Calculations on the gas-phase reaction Al(C2H5)2Cp → AlCp + CH3CH2CH2CH3 with CCSD(T)//PBE0-D3(BJ) (remark: not checked against measurements) yield a reaction enthalpy ΔrH at T = 298 K of 13.1 kJ mol⁻¹.

Calculations on C(In) in zinc-blende InP with HSE06 (remark: this method missed its lab check) yield a trap level Et − Ev (+/0) of 1.03 eV and a trap depth Ec − Et (+/0) of 0.39 eV.

Calculations on an O vacancy in the interfacial region of orthorhombic Hf0.5Zr0.5O2(100) on amorphous SiO2 (in orthorhombic Hf0.5Zr0.5O2, 5.7 Å from interface 2, at a mixed 2Hf/1Zr coordinated site) with r2SCAN (remark: one site in one model; shallow levels aren't counted; the defect moves or rebonds away from this site) yield a stable charge state with the Fermi level at the VBM of orthorhombic Hf0.5Zr0.5O2 of 2 e and a stable charge state with the Fermi level at the CBM of orthorhombic Hf0.5Zr0.5O2 of -2 e.

With r²SCAN+rVV10, we obtain for Au_3 cluster on α-cristobalite SiO2(101) with 4.9 single silanols per nm² (most stable structure located, not reacted with the substrate) (remark: this method missed its lab check) an energy gain per atom on clustering of isolated adatoms (positive if clustering is favourable) of 1.29 eV, a formation energy per atom with respect to bulk metal of 1.99 eV and a binding energy per atom relative to free atoms (positive = bound) of 1.83 eV.